Calculated properties

| Formula | Space group | Case | Method | Remark | Result |
|---|---|---|---|---|---|
| ScHfN2 | R-3m | - | rMS-RPBEl | doubtful: it includes the strain energy of another functional's geometry | formation energy -1.8 eV per atom |
| BaMnFeAs₂ | #119 | - | WC | - | density of states within about 0.2 eV of the Fermi level 1.046 states/eV per atom; spin polarisation near the Fermi level -31.92 %; largest spin moment on one atom 3.524 μB |
| CrFe₂Al | #123 | (110) surface plane, 7.8 Å thick | DFT-r2SCAN | doubtful | surface energy 1.8 J/m² |
| BaSrZn₂Sn₂ | #164 | (11-20) surface plane, 4.6 Å thick | DFT-HSE06 | doubtful: it includes the strain energy of another functional's geometry | surface energy 0.7 J/m² |
| ZrPtSSe₃ | #8 | - | HSE06+D3 | - | lattice constant a 13.68 Å; lattice constant b 3.674 Å; lattice constant c 6.102 Å; density 6.578 g/cm³; mean distance to the nearest neighbour 2.487 Å; β of the conventional cell 113.9 ° |
| Ag₆InSb | #123 | Au replacing Ag (next to 8 Ag, 2 In and 2 Sb), 1-in-24 replacement | DFT-PBEsol | - | substitution energy -0.1 eV |
| HfCu₂ | #191 | - | vdW-DF3-opt2 | - | density of states within about 0.2 eV of the Fermi level 0.484 states/eV per atom; mean Fermi velocity 4.525 10⁵ m/s |
| Mg₄Pt₂PdAu | #166 | neutral Au-on-Pt antisite, 32-atom supercell, referenced to the pure elements | rev-vdW-DF2 | doubtful: it includes the strain energy of another functional's geometry | formation energy 0.5 eV |
| Sc₂Pt₄AlGe | #38 | (010) surface plane, 5.3 Å thick | optB88-vdW | doubtful: it includes the strain energy of another functional's geometry | surface energy 1.9 J/m² |
| MgGeP₂ | #43 | - | DFT-r2SCAN | - | onset of strong absorption (10 per μm) 2.540 eV; reflectance at 589 nm 30.69 %; refractive index at 589 nm 3.484; extinction coefficient at 589 nm 0.001; refractive index at 193 nm 1.782; extinction coefficient at 193 nm 2.365 |
| SrMgAuAg | #160 | La replacing Sr, 1-in-13 replacement | r2SCAN+SOC | - | density of states within about 0.4 eV of the Fermi level 0.437 states/eV per atom |
| Ga₅AlSb₆ | #25 | - | DD-RSH-CAM | - | calculated widest gap near the Fermi level 0.928 eV; calculated gap between filled and empty levels 0.928 eV |